compound & system & functional & lattice constant a [Å] & mean distance from the doped site to its 12 nearest neighbours [Å] & change in volume per atom [%] \\
\hline
α′-InAg$_{3}$ & Bi replacing In (Bi$_\text{In}$), 1 in 8 & r²SCAN & 4.211 & 3.045 & 1.896 \\